First-principles data

SiH4 adsorbed on Si-terminated IrSi(011) (axes b < a < c) precovered with 7.6 Si per nm², 1.57 nm² cell
functional: rev-vdW-DF2
longest Si-H bond length within the adsorbate: 1.50 Å

Si₂H₆ adsorbed on Si-terminated PtSi(011) (b < a < c) precovered with 6.3 Cl nm⁻², cell cross-section 1.58 nm^2
functional: rev-vdW-DF2
longest Si-H bond length within the adsorbate: 1.50 Å
Si-Si bond length within the adsorbate: 2.35 Å